DFT results

formula, symmetry, method, density of states within about 0.2 eV of the Fermi energy [states/eV per atom]
ordered Nb0.5Ta0.5Ga3, C2/m, DFT (r2SCAN), 0.140